formula	space group	system	method	remark	result	measured
WGe2	No. 139	-	DFT-LDA	-	ΔEf 0.0 eV atom⁻¹	-
Sr4AsBiO	I4mm	-	MACE-MPA-0+D3(BJ) (machine-learned potential)	-	shear modulus (VRH average) 26.02 GPa; Hill Young's modulus EH 65.11 GPa; C11 80.91 GPa; C12 31.12 GPa; C13 21.94 GPa; C33 80.79 GPa	-
Sr2Hf3S8	C2/m	at 2 GPa	r²SCAN	-	lattice constant a 14.12 Å; b-axis lattice constant 7.475 Å; c 6.426 Å; crystallographic density Dx 4.992 g/cm^3; nearest-neighbor distance averaged over all atoms 2.562 Å; minimum distance from S to its nearest neighbors 2.471 Å	-
SnSi4	R-3m	-	AM05	-	V/N 23 A^3/atom	-
Sn2AgPd2	No. 164	-	r²SCAN	-	resistivity ρ at 300 K 11 μΩ cm	-
fcc Cu	-	applied [001]–[110] shear of +3.6%	WC	-	average DOS within approximately ±0.2 eV of the Fermi level 0.300 states/eV per atom; avg. Fermi velocity vF 10.86 10⁵ m/s; Drude ħω_p (rms average over x, y and z) 9.085 eV; ρ0λ averaged over transport directions 6.522 10⁻¹⁶ Ω m²	unstrained Cu (Fm-3m): plasma energy 9.3 eV (optical constants)
IrTi5	No. 123	-	HSE	-	average DOS within approximately ±0.2 eV of the Fermi level 0.719 states/eV per atom; shear modulus (VRH average) 79.42 GPa; Hill Young's modulus EH 201.9 GPa; C11 300.5 GPa; C12 68.76 GPa; C13 117.7 GPa	-
MnAl2	P6/mmm	-	r²SCAN	not the ground state	crystallographic density Dx 3.990 g/cm^3; nearest-neighbor distance averaged over all atoms 2.595 Å; lattice constant a 4.375 Å; c 2.734 Å; average nearest-neighbor distance at the 3-coordinate Al site 2.526 Å	-